First-principles data

PBEsol ΔSCF on r²SCAN+rVV10 geometries gives a surface Zn atom (bonded to 4 O; 1.3 Å below the adsorbate-free surface's top heavy atom; one of 2 alike) beside intact adsorbed SiH2Cl2 on hydroxylated wurtzite ZnO(0001) (5.6 bridging OH/nm²) (surface coverage 0.92 nm⁻²) (remark: its lab check passed, but had no case like this; the slab has an unscreened polarization field; the slab's own field lowers the top's lines by roughly 0.2 eV against the substrate's; at best metastable, as a reacted form is lower; a bond of the surface opens) a ΔEB(Zn 2p3/2) relative to the substrate line of 0.31 eV.